DFT results

* AlCuKF₆ (space group P4mm, #99): DFT-r2SCAN maximum atomic magnetic moment μ_max 0.73 Bohr magnetons, μ0M 0.00 T, magnetic energy difference ΔE = E_other − EFM (lowest-energy other order) -56 meV per magnetic atom
* rubidium lead trifluoride (space group Pmmn, #59): DFT-r2SCAN net magnetic moment μ 0.00 Bohr magnetons per atom
* nickel(II) selenite (space group Pnma, #62): DFT-r2SCAN volume 10.9 Å3/atom
* Mg2Ag5Ga3 (space group I4/m): DFT-r2SCAN heat of formation -0.06 eV atom⁻¹
* HfK₂S₃ (space group Fddd, #70): G0W0@r2SCAN computed difference between the direct and fundamental G0W0 band gaps without excitonic effects 0.19 eV
* LiFe2CrO4 (space group C2): r2SCAN+U maximum atomic magnetic moment μ_max 3.43 Bohr magnetons
* cubic perovskite HgCsF₃: PBE0 heat of formation -2.09 eV atom⁻¹
* CdBiO₂I (space group P2₁/m, #11): DFT-HSE06 volume 23.5 Å3/atom